Calculated properties

monoclinic Ba₅Ti₄O₁₁(O₂)₂ (C2/m, No. 12) by r2SCAN+rVV10 => volume per atom 13.4 Å³/atom
trigonal LiPtTe (P3̄m1, No. 164) by r2SCAN+D4 => volume per atom 20.6 Å³/atom
monoclinic CsHfAsS (P2₁/m, No. 11) by DFT-r2SCAN => volume per atom 27.2 Å³/atom
orthorhombic NaHoTi₂O₆ (Pmn2₁, No. 31) by DFT-r2SCAN => volume per atom 10.9 Å³/atom